Computed values

Task: estimate the DFT-r2SCAN result for Y2Rh2Zn3 (C2/m).
Answer: B_0 101 GPa

Q: What does DFT-r2SCAN give for Bi3RhO7 (C2221)?
A: The d_NN(Rh–O) is 1.98 Å and the d_NN(Bi–O) is 2.23 Å.